Calculated properties

1. Ti2GeO2, two-dimensional (2D) nanosheet, using the V2GeO2 cell parameters: DFT (PBEsol) mean nearest-neighbour distance 1.968 Å, thickness between the outermost atoms 6.469 Å, average distance from the Ti site to its 2 nearest neighbors 1.786 Å
2. AsSbSeTe2, sheet: DFT (PBE) mean nearest-neighbour distance 2.769 Å, thickness between the outermost atoms 7.202 Å, lattice parameter a 4.096 Å, lattice parameter b 7.142 Å, average distance from the As site to its 6 nearest neighbors 2.923 Å
3. TlGeTe, sheet: DFT (PBE) mean nearest-neighbour distance 2.744 Å, thickness between the outermost atoms 9.159 Å, lattice parameter a 4.328 Å, average distance from the Tl site to its 4 nearest neighbors 2.864 Å
4. Tl2S, two-dimensional (2D) nanosheet: DFT (r2SCAN) mean nearest-neighbour distance 2.912 Å, thickness between the outermost atoms 3.463 Å, lattice parameter a 4.055 Å, average distance from the S site to its 6 nearest neighbors 2.912 Å
5. ordered In0.5Al0.5Sb (R3m), using the InGaSb2 cell parameters: DFT (LDA) mean nearest-neighbour distance 2.677 Å, average distance from the Al site to its 4 nearest neighbors 2.670 Å
6. CrSi2 (P6422), -2.25% biaxial strain in the (0001) plane, other dimensions held: DFT (PBE) mean nearest-neighbour distance 2.461 Å, shortest Cr nearest-neighbour distance 2.463 Å, longest Cr bond length in the first coordination shell 2.495 Å
7. CoNi4Si10 (I4/m), +3% shear strain between [001] and [100]: DFT (r2SCAN) mean nearest-neighbour distance 2.298 Å, shortest Si nearest-neighbour distance 2.288 Å, longest Si bond length in the first coordination shell 2.341 Å
8. rutile MnF2, +3.6% biaxial (001) strain at constant perpendicular cell length: DFT (PBEsol) (remark: not the ground state) mean nearest-neighbour distance 2.154 Å, shortest F nearest-neighbour distance 2.154 Å, longest F bond length in the first coordination shell 2.209 Å
9. NaBiF2Br2 (P4mm), on the lattice of NaBiF2Cl2: DFT (PBE) mean nearest-neighbour distance 2.599 Å, average distance from the Br site to its 13 nearest neighbors 3.205 Å
10. Ta3V (Cmmm), on the lattice of Ta3Nb: DFT (PBE) mean nearest-neighbour distance 2.785 Å, average distance from the V site to its 8 nearest neighbors 2.815 Å
11. EuGa4 (I4/mmm), +4.5% biaxial (001) strain at constant perpendicular cell length: DFT (PBE) mean nearest-neighbour distance 2.801 Å, shortest Eu nearest-neighbour distance 3.514 Å, longest Eu bond length in the first coordination shell 3.522 Å
12. CrSe2 (P63/mmc), +2% biaxial (0001) strain at constant perpendicular cell length: rev-vdW-DF2 mean nearest-neighbour distance 2.442 Å, shortest Cr nearest-neighbour distance 2.442 Å, longest Cr bond length in the first coordination shell 2.442 Å